Simulation summary

Within MACE-MPA-0 (machine-learned potential), the (101) surface of Ru2ZnO6 (P42/mnm) (8.1 Å film) is found to have a surface energy of 0.8 J/m2.

Sc₂Cu₂Sn (101) (P4/mbm, no. 127) (7.8 Å film) was studied in HSE12s (remark: doubtful: it includes the strain energy of another functional's geometry), where its surface energy equals 1.4 J/m2.

Within EAM (force field), Ti₃Co₂Cu₃ (101̄0) (P6̄2m, no. 189) (11.2 Å film) is found to have a surface energy of 1.7 J/m2.

VRhAs (100) (Pnma, no. 62) (12.1 Å film) was studied in PBEsol (remark: doubtful), where its surface energy equals 1.8 J/m2.

Within PBEsol, BaPtTeO₆ (112̄0) (P312, no. 149) (7.9 Å film) (remark: doubtful: the cells may differ in a second way, such as a distortion that only some of them made, so their differences needn't come from the stated change) is found to have a surface energy of 1.4 J/m2.

BaCaZn (110) (I4mm, no. 107) (13.6 Å film) was studied in r²SCAN+SOC, where its surface energy equals 0.5 J/m2.

MnIr₂Ni₆ (001) (P1̄, no. 2) (10.8 Å film) was studied in MACE-MPA-0 (machine-learned potential) (remark: not the ground state), where its surface energy equals 2.6 J/m2.

The (110) surface of ScAgCuIn (F-43m) (9.2 Å film) was studied in r²SCAN+D3(BJ), where its surface energy equals 1.6 J/m2.

Within r2SCAN, Sc₆Ru₅Co (001) (Immm, no. 71) (13.4 Å film) is found to have a surface energy of 2.0 J/m2.

Within r2SCAN, IrCuZnGa (100) (I4̄m2, no. 119) (5.7 Å film) is found to have a surface energy of 1.6 J/m2.

ordered Mg₀.₅Cd₀.₅Se₀.₅Te₀.₅ (010) (Cc, no. 9) (4.4 Å film) was studied in TM (remark: doubtful: it includes the strain energy of another functional's geometry), where its surface energy equals 0.3 J/m2.

Within PBEsol, the (11-20) surface of Y2SnN (P63/mmc) (8.7 Å film) is found to have a surface energy of 1.3 J/m2.

LaPdGa₂Si (100) (Imm2, no. 44) (4.2 Å film) was studied in r²SCAN+SOC, where its surface energy equals 1.2 J/m2.

Within SG4, Sr₃IrN₃ (0001) (P6₃/m, no. 176) (5.2 Å film) (remark: doubtful: it includes the strain energy of another functional's geometry) is found to have a surface energy of 0.6 J/m2.

OsTe₂ (010) (Pnnm, no. 58) (16.0 Å film) was studied in LDA (remark: doubtful: it includes the strain energy of another functional's geometry), where its surface energy equals 1.4 J/m2.

Fe₂AgAl₃ (101) (P4/mmm, no. 123) (10.9 Å film) was studied in MACE-MPA-0 (machine-learned potential), where its surface energy equals 1.7 J/m2.

The (100) surface of In3Al2P5 (C2) (4.5 Å film) was studied in MS0 (remark: doubtful: it includes the strain energy of another functional's geometry), where its surface energy equals 1.1 J/m2.

Within HISS, monoclinic Pt₃Si (110) (13.6 Å film) (remark: doubtful: it includes the strain energy of another functional's geometry) is found to have a surface energy of 1.7 J/m2.

Ru₄RhNi (112̄0) (P3m1, no. 156) (4.0 Å film) was studied in HISS (remark: doubtful: it includes the strain energy of another functional's geometry), where its surface energy equals 3.1 J/m2.

Within LDA, Ni₃Al (001) (Pmmn, no. 59) (12.8 Å film) (remark: doubtful: it includes the strain energy of another functional's geometry) is found to have a surface energy of 2.4 J/m2.

The (100) surface of HfZrSn (P4/nmm) (8.2 Å film) was studied in r2SCAN, where its surface energy equals 1.8 J/m2.

Within PET-MAD-S 1.6 (machine-learned potential), FrPbCO₃F (112̄0) (P6̄m2, no. 187) (13.5 Å film) (remark: doubtful: the cells may differ in a second way, such as a distortion that only some of them made, so their differences needn't come from the stated change) is found to have a surface energy of 0.2 J/m2.

Within HSE03, the (001) surface of Rh2Pt3 (I4/mmm) (9.7 Å film) (remark: doubtful: it includes the strain energy of another functional's geometry) is found to have a surface energy of 1.9 J/m2.

Within PBEsol, K₂NaSbO₄ (100) (I4̄, no. 82) (15.3 Å film) is found to have a surface energy of 0.3 J/m2.